Simulation summary

stepped Si(001)-(2×1) with rebonded SB steps, H-terminated except at the reaction site, reaction PCl3(g) → PCl2* + Cl* (dissociative adsorption) at two neighbouring rebonded atoms at a step's foot (bare Si and bare Si), cell cross-section 4.73 nm² parallel to the surface / RPBE//r2SCAN+rVV10 (remark: not checked against measurements) / pre-reaction adsorption energy, negative when bound -0.50 eV / ΔE_rxn from the separated reactants to the product -2.50 eV
SiO2(101) surface in the α-cristobalite phase with a silanol number of 4.9 OH/nm² (single silanols), etch step (*O)3SiCl + HCl(g) → (*O)2SiCl2 + *OH (HCl breaking the Si-O back bond), computational cell spanning 1.63 nm² in the surface plane / HSE06-D3(BJ)//r2SCAN+rVV10 (remark: not checked against measurements) / initial-state adsorption energy E_ad (negative for binding) -0.36 eV / reaction energy ΔE_r (product relative to isolated reactants) 0.90 eV / E(product) − E(separated reactants) at the best site found 0.11 eV